Simulation summary

Bi2O2Se in #15, O_i, under the most favorable growth conditions for the defect by r²SCAN+rVV10 with HSE06 band edges → defect formation energy at mid-gap 0.74 eV